palladium copper arsenide (Pd₄Cu₃As) (space group I4/mmm, #139), neutral arsenic monovacancy, simulation box of 32 atoms | HSE | density of states within about 0.4 eV of the Fermi energy: 0.251 states/eV per atom
titanium gallium antimonide (Ti₅GaSb₂) (space group I4/mcm, #140), neutral gallium monovacancy, 32-atom host supercell, chemical potentials taken from the elemental phases | r²SCAN | energy of formation: 3.47 eV
AuPSe₄ (space group P-1, #2), bismuth on the selenium site (site 3 of 4), 1/24 substitution | rVV10 | calculated widest band gap in the vicinity of the Fermi level: 0.367 eV | calculated gap between the highest occupied and lowest unoccupied levels: 0.000 eV
ScTlGeBr6 (space group P312), (11-20) surface, 10.5 Å film | SevenNet-l3i5 (machine-learned potential) | surface energy γ: 0.11 J m⁻²
Pd4Te5S3 (space group P3m1), neutral Te vacancy (site 2 of 5), 36-atom cell, from the pure elements | r²SCAN (remark: doubtful: it includes the strain energy of another functional's geometry) | energy of formation: 0.49 eV
La3RhNi2Sn3, (10-10) film, about 13 Å thick (on the ordered crystal's own axes) | r²SCAN | density of states within about 0.2 eV of the Fermi energy: 0.487 states/eV per atom
intermetallic TiNbV (space group P4/nmm, #129) | PET-OMat-S (machine-learned potential) | single-crystal elastic constant C11: 190.8 GPa | single-crystal elastic constant C12: 105.0 GPa | single-crystal elastic constant C13: 111.4 GPa | single-crystal elastic constant C33: 174.7 GPa | single-crystal elastic constant C44: -20.33 GPa
Al₆BAs₇ (space group R3m, #160) | r²SCAN | calculated widest band gap in the vicinity of the Fermi level: 0.618 eV | calculated gap between the highest occupied and lowest unoccupied levels: 0.618 eV